amorphous 1:3:6 indium-gallium-zinc oxide, O atom (bonded to 2 Ga and 1 Zn; 2.87 Å from the defect) at an O vacancy holding one H (charge +1; as H on metal; the missing O was bonded to 1 Ga and 3 Zn; nearest metals Zn at 1.7 Å, Zn at 2.1 Å, Ga at 2.7 Å, Zn at 2.7 Å and Ga at 3.5 Å)
functional: r²SCAN
remark: not checked against measurements; a learned potential made the glass; without the cell's charged background, about 0.2 eV higher per unit of positive charge; with the core hole its sign may differ
initial-state O 1s binding-energy shift (relative to its element's mean in the defect-free film): 0.08 eV
initial-state O 1s binding-energy shift (relative to the same atom without the defect): -0.03 eV

amorphous 1:1:4 indium-gallium-zinc oxide, O atom (bonded to 1 In and 3 Zn; 3.09 Å from the defect) at an O vacancy (charge 0; the missing O was bonded to 1 In and 3 Zn; nearest metals Zn at 1.5 Å, Zn at 1.6 Å, Zn at 1.6 Å, In at 2.4 Å and Zn at 3.6 Å)
functional: r²SCAN
remark: not checked against measurements; a learned potential made the glass; with the core hole its sign may differ
initial-state O 1s binding-energy shift (relative to its element's mean in the defect-free film): 0.00 eV
initial-state O 1s binding-energy shift (relative to the same atom without the defect): -0.16 eV

amorphous 5:1:6 indium-gallium-zinc oxide, O atom (bonded to 1 In and 3 Zn; 2.84 Å from the defect) at an O vacancy holding two H (charge 0; as two H on metals; the missing O was bonded to 4 Zn; nearest metals Zn at 1.9 Å, Zn at 1.9 Å, Zn at 1.9 Å, Zn at 2.2 Å and Ga at 3.5 Å)
functional: r²SCAN
remark: not checked against measurements; a learned potential made the glass; with the core hole its sign may differ
initial-state O 1s binding-energy shift (relative to its element's mean in the defect-free film): 0.26 eV
initial-state O 1s binding-energy shift (relative to the same atom without the defect): -0.28 eV

amorphous In-Ga oxide (In:Ga = 1:5), O atom (bonded to 3 Ga; 2.67 Å from the defect) at an O vacancy holding one H (charge +1; as H on metal; the missing O was bonded to 3 Ga; nearest metals Ga at 1.5 Å, Ga at 1.9 Å, Ga at 3.4 Å, Ga at 3.6 Å and Ga at 3.6 Å)
functional: r²SCAN
remark: not checked against measurements; a learned potential made the glass; includes a lasting rearrangement of the glass; without the cell's charged background, about 0.2 eV higher per unit of positive charge; with the core hole its sign may differ
initial-state O 1s binding-energy shift (relative to its element's mean in the defect-free film): 0.35 eV
initial-state O 1s binding-energy shift (relative to the same atom without the defect): 0.19 eV

amorphous gallium zinc oxide with an atomic Ga:Zn ratio of 2:1, O atom (bonded to 3 Ga; 2.52 Å from the defect) at interstitial H (charge -1; as H on metal; nearest metals Zn at 1.7 Å, Ga at 1.7 Å, Ga at 2.8 Å, Ga at 3.0 Å and Ga at 3.4 Å)
functional: r²SCAN
remark: not checked against measurements; a learned potential made the glass; usually not the lowest form at this charge; without the cell's charged background, about 0.2 eV higher per unit of positive charge; with the core hole its sign may differ
initial-state O 1s binding-energy shift (relative to its element's mean in the defect-free film): 0.37 eV
initial-state O 1s binding-energy shift (relative to the same atom without the defect): -0.27 eV

amorphous 3:2:1 indium-gallium-zinc oxide, O atom (bonded to 1 In, 1 Ga and 1 Zn; 3.02 Å from the defect) at an O vacancy holding one H (charge -1; as H on metal; the missing O was bonded to 2 In, 1 Ga and 1 Zn; nearest metals Ga at 1.6 Å, In at 2.1 Å, In at 2.2 Å, Zn at 2.9 Å and Zn at 3.0 Å)
functional: r²SCAN
remark: not checked against measurements; a learned potential made the glass; it may ionize in a larger cell; metals trap two of the electrons, and in HSE06 such forms are almost never as stable as charge +1; without the cell's charged background, about 0.2 eV higher per unit of positive charge; with the core hole its sign may differ
initial-state O 1s binding-energy shift (relative to its element's mean in the defect-free film): -0.35 eV
initial-state O 1s binding-energy shift (relative to the same atom without the defect): -0.43 eV

amorphous indium zinc oxide with an atomic In:Zn ratio of 1:2, O atom (bonded to 2 In and 2 Zn; 2.87 Å from the defect) at an O vacancy (charge +2; the missing O was bonded to 2 In and 2 Zn; nearest metals Zn at 2.2 Å, In at 2.5 Å, In at 2.6 Å, Zn at 2.7 Å and Zn at 3.1 Å)
functional: r²SCAN
remark: not checked against measurements; a learned potential made the glass; without the cell's charged background, about 0.2 eV higher per unit of positive charge; with the core hole its sign may differ
initial-state O 1s binding-energy shift (relative to its element's mean in the defect-free film): 0.09 eV
initial-state O 1s binding-energy shift (relative to the same atom without the defect): 0.61 eV

amorphous Ga₂O₃, O atom (bonded to 3 Ga; 3.50 Å from the defect) at an O vacancy with one H 3.0 Å away (charge -1; as H on metal; the missing O was bonded to 3 Ga; the metals nearest to the vacant site are Ga at 1.0 Å, Ga at 1.8 Å, Ga at 2.5 Å, Ga at 3.0 Å and Ga at 3.2 Å)
functional: r²SCAN
remark: not checked against measurements; a learned potential made the glass; metals trap two of the electrons; includes a lasting rearrangement of the glass; without the cell's charged background, about 0.2 eV higher per unit of positive charge; with the core hole its sign may differ
initial-state O 1s binding-energy shift (relative to its element's mean in the defect-free film): 0.08 eV
initial-state O 1s binding-energy shift (relative to the same atom without the defect): -0.06 eV